* VGaO₂ (R-3m): DFT (r2SCAN) (remark: doubtful: the cells may be in different spin or electronic states, so their differences needn't come from the stated change) a-axis length 2.784 angstrom, unit cell dimension c 19.45 angstrom, mass per unit volume 5.826 g/cm3
* Cs₂KSc₃Te₆ (C2/m): DFT-PBEsol (remark: doubtful) electron effective mass 0.55 m0
* Pb₄CdSTe₄ (R-3m), +0.8% biaxial strain parallel to (0001): DFT (r2SCAN) V/N 31.9 A^3/atom
* CuBOSe (Cc), at 3 GPa: DFT-PBEsol longest B bond length in the first coordination shell 1.407 angstrom, relative volume change -4.143 %
* BeZnO₂ (I-42d), +1.5% biaxial strain parallel to (100): PET-OMAD-S+D3(BJ) (machine-learned potential) V/N 8.9 A^3/atom
* Sc₄SnO₈ (C2/m): DFT-PBEsol θ_D from elastic constants 497.1 K
* MnFeIr2 (I-4m2): PET-OMat-S (machine-learned potential) shear modulus (VRH average) 183.8 GPa, Young's modulus (Voigt–Reuss–Hill average) 450.4 GPa, c11 473.6 GPa, c12 226.3 GPa, c13 162.9 GPa, c33 420.1 GPa
* BP (P6₃/mmc), at 2 gigapascals: HSE12s density of states within about 0.2 eV of the Fermi energy 0.201 states/eV per atom, Fermi velocity averaged over the Fermi surface 12.16 10⁵ m/s